crystal & case & functional & remark & result \\
\hline
β-phase Si3N4(0001) with 6.0 Si-H and 6.0 NH per square nanometre & etch step (*N)2(*NH)SiH + HF(g) → (*N)(*NH)SiHF + *NH (HF breaking the Si-N back bond (to *N)), 1.50 nm² cell & r2SCAN+rVV10 & charges from the smooth valence density & total Bader charge of the gas-derived atoms in the adsorbed product state -0.45 e \\
bare GaAs(110) & etch step CH2F2(g) → CH2F (on 1 As) + F (on 1 Ga) (CH2F2 breaking its C-F bond), 1.35 nm² cell & r2SCAN+rVV10 & charges from the smooth valence density & total Bader charge Q of the gas-derived atoms in the TS structure -0.23 e; total Bader charge of the gas-derived atoms in the adsorbed product state -0.91 e \\